AuMo2S4Br (Pmm2) / r2SCAN / ion-clamped dielectric constant: 9.17